DFT results

Formula; Functional; Remark; Distance between the newly bonded Ru and Si atoms in the first product [Å]; Mayer's bond order for the new ruthenium-silicon bond in the first-listed product; Hirshfeld charge of Ru in the first product [e]
gas-phase silylation reaction RuCl4 + Si2H6 → Ru(SiH3)Cl3 + SiH3Cl; ωB97X-D3(BJ); a species has a lower, rearranged form; 2.36; 0.94; 0.43